formula  space group  method  result
Ag1 In1 La2  Fm-3m  PBE  net spin moment 0.1 μB per atom
Au1 Cs2 Cu1 I6  I4/mmm  r2SCAN+rVV10  mean atomic volume 39 Å3/atom
Bi2Al2Cr2O9  Pbam  r2SCAN  largest atomic magnetic moment 2.35 μ_B; magnetisation μ0M 0.00 T; min(E_non-FM) − EFM -39 meV per magnetic atom
Rb2Au7  P-3m1  r2SCAN  crystallographic density Dx 12.64 g/cm³; E_hull (compound itself excluded from the hull) 115 meV atom⁻¹; cohesive energy of the solid 2.97 eV per atom; DOS at the Fermi level 0.25 per eV per atom